Calculated properties

r2SCAN+rVV10 gives In4PdNi3 [Im-3m] a volume per atom of 15.6 Å^3/atom.